DFT results

1. gallium arsenate (01-12) with a tetragonal molybdenum dioxide (001) overlayer: r2SCAN+rVV10 interface dipole potential -1.52 eV
2. Imma Zn2SnO4(001) [spinel (100)] on Cmcm CaPtO3(011): r2SCAN+rVV10 interface dipole potential -1.39 eV
3. Hg3S2Cl2(100) with a lanthanum copper oxysulfide (001) overlayer: r2SCAN+rVV10 interface dipole potential -0.56 eV
4. zinc orthostannate (001) [spinel (100)] with a V2MoO8(010) overlayer: r2SCAN+rVV10 interface dipole potential 1.84 eV
5. P63/mmc Ru(10-11) on P3221 SiO2(10-10): r2SCAN+rVV10 interface dipole potential 0.20 eV
6. lanthanum oxyfluoride (100) with a Sc4C3(110) overlayer: r2SCAN+rVV10 interface dipole potential 1.31 eV
7. I41md NbAs(001) on P-3m1 Hf2N2S(01-11): r2SCAN+rVV10 interface dipole potential 0.55 eV
8. lanthanum oxyorthosilicate (010) with a Pd3S(001) overlayer: r2SCAN+rVV10 interface dipole potential 1.47 eV
9. indium nitride (0001)A with a bismuth phosphate (0001) overlayer: r2SCAN+rVV10 interface dipole potential 1.30 eV
10. Sc4C3(100) with a Sr3SnO(100) overlayer: r2SCAN+rVV10 interface dipole potential 0.10 eV
11. silica(110) (I-42d) with a tungsten disilicide (001) overlayer: r2SCAN+rVV10 interface dipole potential -0.50 eV
12. F-43m CdTe(110) on Fddd BaAu2P4(001): r2SCAN+rVV10 interface dipole potential 1.66 eV
13. silicon carbide (110) (F-43m) with a neodymium gallate (100) overlayer: r2SCAN+rVV10 interface dipole potential -1.59 eV
14. silver aluminum sulfide (101) with a copper indium sulfide (101) overlayer, coincidence cell 2: r2SCAN+rVV10 interface dipole energy -0.11 eV
15. GaS on BiBrTe: r2SCAN+rVV10 interface dipole energy -0.018 eV
16. Cu2CdSiTe4(001) with an AuSn(10-11) overlayer: r2SCAN+rVV10 interface dipole potential 0.22 eV
17. monolayer bismuth selenide stacked on monolayer In2Se3-oct: r2SCAN+rVV10 interface dipole energy -0.103 eV
18. trigonal germanium dioxide (10-11) with a lanthanum bismuthide (100) overlayer: r2SCAN+rVV10 interface dipole potential -0.68 eV
19. titanium dioxide (100) (P4_2/mnm) with a tantalum nitride (11-20) (P-62m) overlayer: r2SCAN+rVV10 interface dipole potential -0.44 eV
20. Sb2TeSe2(0001) with an aluminum fluoride (01-12) overlayer: r2SCAN+rVV10 interface dipole potential 0.18 eV
21. lead selenide (110) with a niobium dioxide (100) overlayer: r2SCAN+rVV10 interface dipole potential -0.03 eV
22. lead selenide (100) with a boron carbide (010) overlayer: r2SCAN+rVV10 interface dipole potential 0.60 eV
23. Pm-3m ZrRu(110) on R-3m CuRhO2(10-14): r2SCAN+rVV10 interface dipole potential -1.40 eV
24. cubic lanthanum aluminate (110) with a Cu3VS4(110) overlayer: r2SCAN+rVV10 interface dipole potential 1.46 eV